Task: estimate the GGA-PBEsol result for the band of the Si-O stretch of OH bonded to Si (mixed with the bend of OH bonded to Si; motion of the slab's own bonds; 5 modes per cell) at the reacting site before the step Y-O-H* + HfCl4 → Y-O-HfCl3* + HCl (earlier: YCp3 binds at O-H and loses Cp as CpH, then H2O replaces the grafted group's Cp with OH, releasing CpH (twice)) on hydroxylated α-cristobalite SiO$_{2}$(101) (single silanols, 4.9 OH/nm²) (cell area 1.6 nm²) (remark: not checked against measurements; one OH had gained or lost an atom beforehand, which the equation doesn't show; rough, from few k-points).
Answer: infrared intensity (per cell, summed over both in-plane directions) 740 km/mol